Calculated properties

compound & space group & case & theory & formation energy [eV/atom] \\
\hline
GaPdNa$_{6}$K$_{2}$ & #129 & spin-restricted & r²SCAN & -0.1 \\
Pt2ThSe4 & Cc & - & r2SCAN+rVV10 & -1.0 \\
PdCoH$_{2}$ & #12 & - & r²SCAN & 0.0 \\
ordered Sr$_{0.5}$Ca$_{1.5}$AlGeO$_{6}$ & #6 & - & r2SCAN+rVV10 & -2.7 \\